DFT results

formula, space group, case, functional, remark, result
Ga₂SnI₆, "R3, no. 146", "sheet, 1-layer", r²SCAN+D3(BJ), -, effective mass of electrons 0.62 m₀
Ca₃Ir₂Ge₄ (010) surface, "C2/m, no. 12", 8.6 Å slab, r2SCAN, -, average nearest-neighbor distance 2.593 Å; distance between the top and bottom atomic planes of the slab 7.677 Å; min. internuclear distance 2.347 Å
Ti₅Pd (110) surface, "P4/mmm, no. 123", 4.1 Å slab, r²SCAN+rVV10, -, WF 4.03 eV
V₂Ni₃ (001) surface, "Cmcm, no. 63", 8.2 Å slab, PBEsol, doubtful, magnetic moment 0.02 μ_B/atom